Calculations on cyclo[C(CH2CH3)CH2CH2CH2CH2CH2]* → cyclo[C(CH2CH3)CH2CH2CH2CH2CH]* + H* on Ru(10-15) with RPBE//rev-vdW-DF2 yield a transition-state energy relative to the adsorbed reactant of 0.14 eV.
Calculations on the dissociation of adsorbed SiF2 into adsorbed SiF and F on Mo(321) with optB88-vdW//rev-vdW-DF2 (remark: the same calculation in rev-vdW-DF2 missed its lab check) yield a transition-state energy relative to the adsorbed reactant of 0.19 eV and an ETS relative to the gas-phase reactant of -2.68 eV.